Simulation summary

Crystal, System, Method, Remark, Spin population summed over all Cd atoms [electrons], Spin population summed over all F atoms [electrons], Spin population summed over all Ga atoms [electrons], Spin population summed over all N atoms [electrons]
hexagonal gallium mononitride, "Cd_Ga–F_N, q = 0, S = 1/2, approximately C1 symmetry", HSE, this charge is never the stable one, 0.11, 0.12, 0.41, 0.36